{"compound": "Nb₄NiPt₃", "space_group": "Fmm2, No. 42", "method": "SG4", "remark": "doubtful: it includes the strain energy of another functional's geometry", "mixing enthalpy with respect to Pmma NbPt and Pmma NbNi [meV atom⁻¹]": 13.03}